Computed values

crystal, space group, method, minimum optical phonon frequency ω_min at the Γ point (imaginary modes negative) [1/cm]
AgAu3, "Pmm2, No. 25", r2SCAN, 45.28